When the CH3O adlayer on the Sc/Si-terminated ScSi(010) surface (c < a < b) (surface cell area 1.16 nm²) is calculated with rev-vdW-DF2 (remark: the program warned about an electronic state), the work function of the adsorbate-covered surface at 4.3 per nm² is 3.18 eV, the q_Bader per adsorbate (average, 4.3 nm⁻²) is -0.70 e, the work function of the adsorbate-covered surface at 6.0 per nm² is 3.65 eV, the q_Bader per adsorbate (average, 6.0 nm⁻²) is -0.65 e, the work function of the adsorbate-covered surface at 6.9 per nm² is 3.66 eV and the q_Bader per adsorbate (average, 6.9 nm⁻²) is -0.66 e.
We ran r2SCAN+rVV10 on the band of the antisymmetric Si-O stretch of O bonded to Hf and two Si (the lower in wavenumber of 2 such; one mode per cell) at the reacting site after the step HfCl4 → HfCl3* + Cl* on bare α-quartz SiO2(0001), closed by siloxane bridges (cell area 1.4 nm²) (remark: the product may have lower forms) and found that its average bond length for the stretching mode is 1.632 Å, its interatomic force constant along the bond axis, from the Cartesian Hessian is 24.1 eV/Å² and its participation of the named motion in the band is 80 %.
We ran transition-state theory on r2SCAN+rVV10 on the reaction GeCl4 → GeCl3* + Cl* on clean (100) surface of Si0.5Ge0.5 with p(2×2) ordering of buckled dimers (10 Pa gas pressure, 1.22 nm² cell) (remark: this method missed its lab check on sticking probabilities; a lower path may exist; one random arrangement of the alloy) and found that its Ea(from adsorbed state, 250 °C) in the Arrhenius rate law is 0.16 eV, its log10 of the pre-exponential factor for the reaction from the adsorbed state in s⁻¹ at 250 °C is 12.3, its log10 of the surface reaction rate constant relative to the adsorbed state, k in s⁻¹, T = 250 °C is 10.8, its log10(k_rev/s⁻¹) at 250 °C is -14.3 and its log10 of the reactive sticking probability at 250 °C is -1.5.
We ran PBE0-D3(BJ)//ωB97X-D3(BJ) on vapor-phase SiH2 insertion into a bond of NbBr5 producing Nb(SiH2Br)Br4 (remark: the same calculation in ωB97M-V missed its lab check on transition metals' reaction enthalpies; the bond is only partly broken in the product) and found that its ΔH_rxn at 298 K is -249.4 kJ/mol.
We ran harmonic transition-state theory on r2SCAN+rVV10//rev-vdW-DF2 on SiHF2(a) → SiHF(a) + F(a) on the Ru(0001) facet (remark: the same calculation in rev-vdW-DF2 missed its lab check on barriers; a bond is so stretched that an adsorbate may be little more than its pieces; further bonds break past the saddle) and found that its log10 of the reverse rate coefficient in s⁻¹ per surface site at 300 °C, for unit coverages of the reacting species is 9.9.
When a short-circuited capacitor of tetragonal P4mm KNbO3(001) with VN(001) electrodes (17 cation planes thick, ending in NbO2, rock-salt VN strained to fit the film, abrupt single-domain model) is calculated with r2SCAN+rVV10 (remark: not checked against measurements), the εzz at the film center (relative to bulk at the same in-plane lattice) is -0.2 % and the mean bulk cation–anion polar displacement along the out-of-plane direction is 0.14 Å.
When an O atom (bonded to 2 Ga and 2 Zn; 2.68 Å from the defect) at an O vacancy holding one H (charge +1; as H on metal; the missing O was bonded to 1 In and 2 Ga; nearest metals Ga at 1.5 Å, Ga at 2.0 Å, In at 2.5 Å, In at 3.2 Å and Ga at 3.6 Å) in amorphous phase of InGaZnO4 (3 K/ps quench) is calculated with r2SCAN (remark: such values missed their lab check; a learned potential made the glass; includes a lasting rearrangement of the glass), the nuclear quadrupole coupling constant C_Q of ¹⁷O is -2.53 MHz and the quadrupolar asymmetry parameter ηQ is 0.65.
We ran r2SCAN-D4//ωB97X-D3(BJ) on the gas-phase dissociative ionization e⁻ + AsEt → As⁺ + C2H5 + 2 e⁻ (remark: not checked against measurements; an atom's spin-orbit lowering may be too small) and found that its thermochemical reaction threshold ΔE(0 K) is 12.14 eV.
When a freestanding ZrO2 membrane with (001) faces and 6 cation layers, derived from the centrosymmetric Pbcn polymorph (orientation given for a 5.0 × 5.6 × 5.2 Å bulk cell, each surface carrying 1 adsorbed H2O per 28 Å²) is calculated with r2SCAN+rVV10 (remark: not checked against measurements; the Pbcn crystal isn't quite a minimum; it may have no barrier to the lower form; only metastable), the bulk-referenced out-of-plane strain between cation planes 1 and 2 (labeled from the surface, two-face average) is -1.7 %, the bulk-referenced out-of-plane strain between cation planes 2 and 3 (labeled from the surface, two-face average) is 3.7 % and the bulk-referenced out-of-plane strain between cation planes 3 and 4 (labeled from the surface, two-face average) is -6.1 %.
When MoOF4 adsorbed on bare W(110) (1.13 nm² cell) is calculated with transition-state theory on r2SCAN+rVV10 (remark: the adsorbed molecule has a nearly broken bond), the Arrhenius E_des for intact molecular desorption at 250 °C is 4.04 eV, the log10(A_des / s⁻¹) for molecular desorption at 250 °C is 17.8, the log10(k_des/s⁻¹) for molecular desorption at 150 °C is -30.4, the log10(k_des/s⁻¹) for molecular desorption at 250 °C is -21.2, the log10(k_des/s⁻¹) for molecular desorption at 350 °C is -15.0 and the log10(k_des/s⁻¹) for molecular desorption at 450 °C is -10.5.
We ran RPBE//rev-vdW-DF2 on CH3O(a) → HCHO(a) + H(a) on the Rh(111) facet and found that its ETS − EIS, with the adsorbed reactant as initial state is 0.68 eV.
We ran ωB97M-V//ωB97X-D3(BJ) on electron-impact cracking of SbOF3 gas to SbOF2⁺ + F + 2e⁻ (remark: not checked against measurements; unsure, as CCSD(T) disagrees; a ground state's spin is unsure) and found that its thermochemical reaction threshold ΔE(0 K) is 14.67 eV.